LAK on r2SCAN geometries predicts that Ce-doped rutile GeO$_{2}$ (P42/mnm) with 6.25% of the Ge sites substituted (2.2×10²¹ cm⁻³) (periodic neutral doping, host r2SCAN lattice, site symmetry 2/m 2/m 2/m, without spin-orbit coupling) (remark: not checked against measurements; another form is close in energy, and other methods may prefer it) has a shift of the valence band maximum on doping, referenced to the host atomic cores of 0.015 eV, a valence-band-edge spectral weight after doping of 94 %, a Ce character of the VBM of 0.1 %, a doping-induced conduction band edge shift (aligned at the host cores) of 0.382 eV, a Bloch spectral weight of the CB edge of 83 % and a CBM weight on Ce of 0.3 %.

r2SCAN meta-GGA gives R3m-phase InGaZnO$_{4}$ doped on the Ga site at Y/(Y + Ga) = 11.1 at.% (1.4×10²¹ Y atoms/cm³) (periodically doped crystal, Ga and Zn segregated by layer, neutral dopants, cell held at the pristine r2SCAN size and shape, no spin-orbit interaction) (remark: not checked against measurements) a shift of the valence band maximum on doping, referenced to the host atomic cores of 0.017 eV, a valence-band-edge spectral weight after doping of 97 %, an Y character of the VBM of 0.3 %, a doping-induced conduction band edge shift (aligned at the host cores) of 0.131 eV, a Bloch spectral weight of the CB edge of 93 % and a CBM weight on Y of 1.3 %.

HSE06 on r2SCAN geometries predicts that wurtzite CdSe (P63mc) with Al on 6.25% of the Cd sites (1.1×10²¹ cm⁻³) (periodic array of neutral dopants, at the undoped r2SCAN+rVV10 lattice, no spin-orbit coupling) (remark: not checked against measurements) has a shift of the valence band maximum on doping, referenced to the host atomic cores of -0.080 eV, a valence-band-edge spectral weight after doping of 86 %, an Al character of the VBM of 0.1 %, a doping-induced conduction band edge shift (aligned at the host cores) of -0.228 eV, a Bloch spectral weight of the CB edge of 96 % and a CBM weight on Al of 4.3 %.

r2SCAN meta-GGA gives SnO2 (P42/mnm) with Mn on 4.17% of the Sn sites (1.1×10²¹ cm⁻³) (periodic array of neutral dopants, at the undoped r2SCAN lattice, no spin-orbit coupling) (remark: not checked against measurements) a shift of the valence band maximum on doping, referenced to the host atomic cores of 0.067 eV, a valence-band-edge spectral weight after doping of 95 %, a Mn character of the VBM of 0.0 %, a VBM exchange splitting ΔE$_{ex}$ (minority − majority) of 0.033 eV, a doping-induced conduction band edge shift (aligned at the host cores) of 0.102 eV and a Bloch spectral weight of the CB edge of 93 %.